Task: estimate the r2SCAN+SOC result for CuMgSe3Y [Cmcm, No. 63].
Answer: valence-band ΔSO 0.19 eV, hole-band spin splitting 0.00 meV, valence-band spin-splitting coefficient α 0.00 eV Å, spin splitting ΔCB 0.00 meV and CB spin-splitting coefficient α 0.00 eV Å

Task: estimate the r2SCAN meta-GGA result for SmBS3 [Pna21].
Answer: shear elastic modulus 26.5 GPa, modulus of elasticity 69.4 GPa, ν 0.31, crystal density 4.30 g/cm^3, inverse volume compressibility 59.4 GPa and universal anisotropy factor AU 1.6

Q: What does r2SCAN meta-GGA give for Cl8Fe2MgRb [C2/m, No. 12]?
A: The average iron spin moment with its induced spin polarisation included is 4.49 μ_B.

Task: estimate the r2SCAN+rVV10 result for Cl6GaHfK [P-31c, No. 163].
Answer: absolute value of the nuclear quadrupole coupling constant of gallium 4.18 MHz, highest NQR transition frequency for Ga 2.09 MHz, principal EFG component Vzz at the Hf site 0.65 ×10²¹ V/m², EFG asymmetry parameter η at the Hf site 0.00, absolute value of the nuclear quadrupole coupling constant of hafnium 53.3 MHz and highest NQR transition frequency for Hf 11.4 MHz

Task: estimate the r2SCAN+U result for FeO6SbSr2 [I4/m, No. 87].
Answer: hole effective mass in the ab plane 0.69 m_0

Task: estimate the r2SCAN+U+rVV10 result for Br8Cu3Tl2 [C2/m, No. 12].
Answer: DOS(EF) 0.34 per eV per atom

Q: What does r2SCAN meta-GGA give for CaPd5Au2 [I4/mmm]?
A: The DOS(EF) is 0.53 per eV per atom.

Task: estimate the r2SCAN meta-GGA result for GeSc3Te2 [Fddd, No. 70].
Answer: orbital-resolved DOS at EF for Sc 3d (eV⁻¹ per Sc atom) 0.75, orbital-resolved DOS at EF for Ge 4s (eV⁻¹ per Ge atom) 0.004, orbital-resolved DOS at EF for Ge 4p (eV⁻¹ per Ge atom) 0.058, orbital-resolved DOS at EF for Te 5s (eV⁻¹ per Te atom) 0.002 and orbital-resolved DOS at EF for Te 5p (eV⁻¹ per Te atom) 0.059